First-principles data

At the optB86b-vdW on r2SCAN geometries level, Zr incorporated on the Si sublattice in Pd2Si in P-62m (lowest of the nonequivalent sites, elemental-reference or zero-vacancy-energy bounds for the rich limits, equilibrium with other compounds disregarded) (remark: not checked against measurements) shows a solution energy of Zr under Pd-rich conditions, relative to bulk Zr of -1.52 eV and a solution energy of Zr under Si-rich conditions, relative to bulk Zr of 0.50 eV. At the HSE06 on r2SCAN geometries level, Co interstitial in a-Ta2O5 (charge state +1, E_F at midgap, averaged over the lowest-energy site of each cell) (remark: not checked against measurements; a learned potential made the glass) shows a solution energy relative to a free Co atom of -3.77 eV.